DFT results

[DFT-PBEsol] Al5In3N8 (space group No. 156): mean electron mass = 0.19 m_e
[DFT-r2SCAN] PbCu2O2 (space group No. 15), (010) in-plane biaxial strain of -2.25%: mean electron mass = 0.41 m_e
[DFT-PBE] cubic caesium lead bromide (space group No. 221): mean electron mass = 0.23 m_e
[DFT (LDA)] CaSrTe2 (space group No. 166): mean electron mass = 0.32 m_e
[DFT-PBE] Zr2SrBaO6 (space group No. 123), (001) in-plane biaxial strain of -4.5%: mean electron mass = 0.47 m_e
[DFT-PBEsol] SnGeSi2O8 (space group No. 47), +2.4% [010] uniaxial strain, lateral dimensions fixed: mean electron mass = 0.28 m_e
[DFT-PBEsol] GaGe2SbS5, two-dimensional structure: mean electron mass = 0.89 m_e
[DFT (LDA)] AlGa3N4 (space group P-43m), on the lattice of Sc3AlN4: mean electron mass = 0.12 m_e
[DFT-PBEsol] GaNbC2 (space group P63mc) (remark: doubtful: the gap is so narrow that the bands may be inverted): mean electron mass = 0.48 m_e
[DFT-r2SCAN] ScInZn4O7 (space group No. 194), (0001) in-plane biaxial strain of +2%: mean electron mass = 0.24 m_e
[AM05] HfO2 (space group P42/nmc), +4.5% biaxial strain in the (001) plane: mean electron mass = 0.69 m_e
[DFT-PBE] W4S7Se (space group No. 8) (remark: doubtful): mean electron mass = 0.49 m_e
[DFT-PBEsol] AlBN2 (space group No. 156): mean electron mass = 0.91 m_e
[DFT-PBE] AlScBN3 (space group No. 156) (remark: doubtful): mean electron mass = 3.16 m_e
[revTPSS] SnSi2O6 (space group No. 5), (001) in-plane biaxial strain of -0.8%: mean electron mass = 0.58 m_e
[DFT (LDA)] Tl2ClBr (space group No. 99) (remark: doubtful): mean electron mass = 0.16 m_e
[r2SCAN+rVV10] Sc3PO7 (space group No. 160): mean electron mass = 6.63 m_e
[DFT-PBEsol] B3AlN2P2 (space group No. 156): mean electron mass = 0.41 m_e
[DFT-PBEsol] cubic CsPbCl3 (space group Pm-3m): mean electron mass = 0.24 m_e
[rev-vdW-DF2] PHF2 (space group No. 19), (001) in-plane biaxial strain of -0.75% (remark: doubtful): mean electron mass = 0.98 m_e
[r2SCAN+rVV10] ZnSiSe3 (space group No. 8): mean electron mass = 1.00 m_e
[DFT-PBEsol] Sc2Ga2SiO8 (space group C2/m): mean electron mass = 0.46 m_e
[DFT-PBE] ZrTi3O8 (space group Cmmm) (remark: doubtful): mean electron mass = 0.96 m_e
[DFT-PBEsol] InScN2 (space group No. 166), under 12 GPa: mean electron mass = 0.70 m_e